According to ωB97M-V//ωB97X-D3(BJ), the gas-phase dissociative electron attachment e⁻ + GeH2Cl → GeH2⁻ + Cl (remark: not checked against measurements) has a reaction threshold energy from thermochemistry at 0 K of 1.97 eV.
According to B2GP-PLYP-D3(BJ)//ωB97X-D3(BJ), the gas-phase dissociative electron attachment e⁻ + TiCp2Cl2 → TiCp2Cl⁻ + Cl (remark: not checked against measurements) has a reaction threshold energy from thermochemistry at 0 K of 2.93 eV.
At the B2GP-PLYP-D3(BJ)//ωB97X-D3(BJ) level, the gas-phase dissociative ionization e⁻ + SnMe3(OH) → SnMe2(OH) + CH3⁺ + 2 e⁻ (remark: not checked against measurements) shows a reaction threshold energy from thermochemistry at 0 K of 12.64 eV.
At the B2GP-PLYP-D3(BJ)//ωB97X-D3(BJ) level, the gas-phase dissociative electron attachment e⁻ + CF2=C=CF2 → C3F3⁻ + F (parent molecule: tetrafluoroallene) (remark: not checked against measurements) shows a reaction threshold energy from thermochemistry at 0 K of 2.95 eV.